Calculated properties

Q: What does PET-OMat-S (machine-learned potential) give for a neutral copper-site vacancy (V_Cu) (site 3 of 3) in Mg4IrCu3 (P4/mmm, tetragonal) (32-atom supercell, referenced to the pure elements)?
A: The E_f is 0.33 eV.

Q: What does DFT-r2SCAN give for a neutral magnesium-site vacancy (V_Mg) in Mg2Ir2Al (Immm, orthorhombic) (30-atom supercell, referenced to the pure elements)?
A: The E_f is 3.28 eV.

Task: estimate the vdW-DF3-opt1 result for a neutral zinc-site vacancy (V_Zn) (site 1 of 2) in ordered Zr2.5Ti0.5Zn2 (P4/mmm, tetragonal) (40-atom supercell, referenced to the pure elements) (remark: doubtful: it includes the strain energy of another functional's geometry).
Answer: E_f 1.77 eV

Q: What does DFT-PBEsol give for the neutral silver self-interstitial (Ag_i) in ReAgF6 (R-3, rhombohedral) (32-atom supercell, referenced to the pure elements) (remark: doubtful)?
A: The E_f is 1.39 eV.